Computed values

- MgCd2Sn3O6 (P1), nitrogen substituting for oxygen (next to 2 Cd and 2 Sn), 1-in-12 replacement: r2SCAN+D3(BJ) net spin magnetisation per cell 1 μ_B, highest spin moment of any atom 0.362 μ_B
- NbRh2Al3 (P4/mmm), (110) surface, 4.2 Å film: rev-vdW-DF2 (remark: doubtful: the k-mesh, or the interpolation on it, may be too coarse) WF 4.6 eV
- BaO6Br2 (C2/c), neutral Ba vacancy, 36-atom cell, from the pure elements: MACE-MPA-0+D3(BJ) (machine-learned potential) defect formation enthalpy ΔHf 9.6 eV
- TiSiO4 (F-43m), neutral titanium on the silicon site, pure-element reservoirs, 24-atom supercell: SevenNet-0+D3(BJ) (machine-learned potential) defect formation enthalpy ΔHf 0.2 eV
- K2PbSnGeSe4 (Cm): MACE-MPA-0 (machine-learned potential) polycrystalline shear modulus in the Voigt-Reuss-Hill approximation 7.54 GPa, Hill-averaged Young's modulus 19.84 GPa, frequency of the highest optical mode at Γ in the computed cell 204.3 cm⁻¹, enthalpy of mixing ΔH_mix from the C2/m end members K2PbSn2Se4 and K2PbGe2Se4 0.581 meV/atom, Hill-averaged Poisson ratio 0.316, polycrystalline P-wave velocity 2.443 km/s
- ordered Hf0.5Ti0.5Se2(110) (Imma), t_film = 10.3 Å: HISS valence band maximum below the vacuum level 6.3 eV
- La5Pb3Se (P63/mcm), neutral Xe interstitial, 36-atom cell: TASK density of states within about 0.4 eV of the Fermi energy 0.584 states/eV per atom
- BiSbSeTe2 (Cm), 2D form, 1 ML: HISS valence band maximum below the vacuum level 5.6 eV
- ZrPd14Bi (P4/mmm): r2SCAN cell length a 5.662 Å, lattice constant c 7.863 Å
- ordered Mg0.5Zn0.5Se(110) (I-42d), t_film = 4.1 Å: PBEsol γ_surf 0.4 J/m2
- Cu2AlBS4 (I-4), Sn substituting for Al, 1 in 4: r2SCAN+D3(BJ)-ATM substitutional energy 3.4 eV
- TiMo6Al (C2/m), neutral C interstitial, 24-atom cell, from the pure elements: PBEsol defect formation enthalpy ΔHf 0.5 eV
- NbW2Mo3(010) (Cmmm), t_film = 19.0 Å: r2SCAN+D3(BJ)-ATM γ_surf 4.5 J/m2
- PdSeO3, neutral Pd vacancy in a sheet, 40-atom cell: HISS (remark: doubtful: a hybrid seldom loses a moment, so this one has probably kept a false state from its start) calculated largest energy gap near the Fermi level 2.114 eV, net spin magnetisation per cell 0.000 μ_B, highest spin moment of any atom 0.502 μ_B
- InGaPSb (P3m1): r2SCAN+D3(BJ) density of states within about 0.4 eV of the Fermi energy 0.127 states/eV per atom
- TiAu2(101) (I4/mmm), t_film = 6.3 Å: HISS magnetic moment 0.4 μB per atom
- Cs2SrMgBr6 (Fm-3m): MACE-MPA-0+D3(BJ) (machine-learned potential) bulk elastic modulus 23 GPa
- Cd2Si2As3P (C2): PBEsol polycrystalline P-wave velocity 4.892 km/s, vt (polycrystal) 2.652 km/s, θD from elastic constants 310.1 K
- MgAl4O7 (C2/c): r2SCAN cell length a 12.33 Å, length of lattice vector b 8.648 Å, lattice constant c 5.272 Å
- CdZn4S2Se3 (Imm2): HSE06 ΔHf -0.9 eV atom⁻¹
- Co2Al5 (P63/mmc), copper substituting for cobalt (6-fold site), 1-in-8 replacement: HSE06 (remark: doubtful: it includes the strain energy of another functional's geometry) substitutional energy 1.3 eV
- Cs2MgCdP2 (P-4m2), neutral fluorine interstitial, pure-element reservoirs, 24-atom supercell: r2SCAN+D3(BJ) (remark: doubtful: it includes the strain energy of another functional's geometry) defect formation enthalpy ΔHf -3.6 eV
- Pt2CuAl(100) (I4/mmm), t_film = 4.0 Å: r2SCAN+SOC WF 5.1 eV
- InAl5PAs5 (Cm): WC ΔHf -0.4 eV atom⁻¹
- Cu4Zn2SnGeSe8 (Amm2): r2SCAN calculated band gap Eg 0.0 eV
- Al2S3, tin substituting for aluminum (6-fold site) in a sheet, 1-in-8 replacement: HSE06 calculated largest energy gap near the Fermi level 1.888 eV, calculated energy separation between the highest filled and lowest empty states 0.000 eV
- Au5Cu4Ge(110) (P4/mmm), t_film = 8.8 Å: r2SCAN γ_surf 1.0 J/m2
- Zn3Cd3S2SeTe3 (Cm): Stillinger-Weber (force field) polycrystalline shear modulus in the Voigt-Reuss-Hill approximation 28.94 GPa, Hill-averaged Young's modulus 75.06 GPa, frequency of the highest optical mode at Γ in the computed cell 411.4 cm⁻¹, enthalpy of mixing ΔH_mix from the Cm end members Cd6S2SeTe3 and Zn6S2SeTe3 -4.810 meV/atom, Hill-averaged Poisson ratio 0.297, polycrystalline P-wave velocity 4.294 km/s
- Fe6CrMo2Mn3 (Immm): PET-OMat-S (machine-learned potential) vt (polycrystal) 2.947 km/s, θD from elastic constants 428.2 K
- Sn2ZnO3 (Pmn21), 2D form, 1 ML: HSE06+D3(BJ) calculated minimum direct band gap 3.035 eV
- HfTaN2 (P-3m1), titanium substituting for hafnium, 1-in-9 replacement: PBEsol density of states within about 0.4 eV of the Fermi energy 0.425 states/eV per atom
- TiAg2Cu3Al4(010) (Cm), t_film = 4.1 Å: r2SCAN density of states within about 0.2 eV of the Fermi energy 0.547 states/eV per atom